Formula; Space group; System; Theory; Remark; Result; measured
Na2TiTeO6; R3; S_O (site 2 of 2), substitution level 1/18; HSE06; -; "cell parameter a 5.246 Å; c 16.35 Å; mean distance between the dopant and its 2 nearest neighbours 2.389 Å; volume change per atom 5.532 %"; -
Y3PdCu2; P4/mmm; (110) slab, film thickness 4.9 Å; HSE06; doubtful: it includes the strain energy of another functional's geometry; surface energy γ 1.02 J m-2; -
ScZrCoSi2; C2/m; (010) slab, film thickness 7.7 Å; LDA; doubtful: it includes the strain energy of another functional's geometry; surface energy γ 2.61 J m-2; -
GaSF; -; Cd_Ga in a sheet, substitution level 1/12; r²SCAN; -; "total spin magnetic moment of the cell 1 Bohr magnetons; maximum spin magnetic moment on a single atom 0.228 Bohr magnetons"; -
Ir3Co4; R3m; -; MACE-MPA-0 (machine-learned potential); -; V/N 12.8 A^3/atom; -
CaLaAl2Si2; P-3m1; Zr substituting for Ca, 1 in 4; HSE06; -; DOS within ~0.4 eV of E_F 0.277 states/eV per atom; -
In5N3As2; R-3m; (11-20) slab, film thickness 5.2 Å; r²SCAN; -; "mean distance to the closest neighbouring atom 2.323 Å; distance between the top and bottom atomic planes of the slab 4.467 Å; shortest interatomic distance d_min 2.107 Å"; -
Rb2CdFCl3; Immm; Ba_Rb, substitution level 1/10; optB88-vdW; -; "theoretical largest gap near E_F 3.239 eV; theoretical electronic gap between occupied and empty levels 0.000 eV"; -
Fr2Pd3Te4; Fmmm; (110) slab, film thickness 11.9 Å; r2SCAN+SOC; doubtful: it includes the strain energy of another functional's geometry; surface energy γ 0.54 J m-2; -
ZrGeO4; C2/c; In_Ge, substitution level 1/4; HSE06; -; "theoretical largest gap near E_F 5.080 eV; theoretical electronic gap between occupied and empty levels 0.000 eV; total spin magnetic moment of the cell 1 Bohr magnetons; maximum spin magnetic moment on a single atom 0.226 Bohr magnetons"; -
NaHF2; Pnnm; neutral H vacancy, 32-atom cell; LDA; -; "total spin magnetic moment of the cell 1 Bohr magnetons; maximum spin magnetic moment on a single atom 0.443 Bohr magnetons"; -
MgSc2SnO6; P-3m1; (10-10) slab, film thickness 8.7 Å; HSEsol; -; theoretical direct gap E_g,dir 2.953 eV; -
Ga3Al3N4P2; P3m1; neutral Ga_P (site 1 of 2), 36 atoms/cell; HSE06; -; DOS within ~0.4 eV of E_F 0.065 states/eV per atom; -
Sb2Te5; -; neutral Sb_Te (4-fold site) in a sheet, 35 atoms/cell; SOGGA; -; maximum spin magnetic moment on a single atom 0.068 Bohr magnetons; -
SrTe2; I4/mcm; (100) surface, 13.8 Å film; mBEEF; doubtful: it includes the strain energy of another functional's geometry; surface energy γ 0.36 J m-2; -
Mg2Y3Au3In; Cm; -; PBEsol; -; DOS within ~0.4 eV of E_F 0.659 states/eV per atom; -
HfPd4Au4; I4/mmm; (001) surface, 3.9 Å film; r²SCAN; -; workfunction 4.90 eV; -
TiW4; I4/m; (110) slab, film thickness 10.0 Å; r²SCAN; -; DOS within ~0.2 eV of E_F 0.859 states/eV per atom; -
NbReS4; P-1; Bi_Nb, substitution level 1/6; LDA; doubtful: it includes the strain energy of another functional's geometry; substitution energy E_sub 4.07 eV; -
BiSbIn2O6; R3; -; r²SCAN; -; "reciprocal of the direction-averaged inverse hole effective mass 2.609 m0; ΔH_mix relative to BiInO3 (R3c) and SbInO3 (R3c) 15.62 meV per atom"; -
Ta2Co3Sn; -; (10-10) film, about 13 Å thick (on the ordered crystal's own axes), with Fe for the outermost Co; r²SCAN; doubtful; workfunction 4.25 eV; -
chalcopyrite ZnGeAs2; I-42d; -; HSE06; -; enthalpy of formation -0.25 eV atom⁻¹; formation enthalpy = -73.2 kJ/mol, or -0.19 eV/atom
hcp Ba; -; (10-10) slab, film thickness 11.3 Å; LDA; -; DOS within ~0.2 eV of E_F 1.611 states/eV per atom; -
Au4CuInSn6; R3; Pt substituting for Au (site 1 of 4), 1 in 8; HSE06; -; DOS within ~0.4 eV of E_F 0.332 states/eV per atom; -